Crystal & Space group & Functional & Net moment [μB/atom] \\
\hline
trigonal CoPtAl & P3m1 & WC & 0.16 \\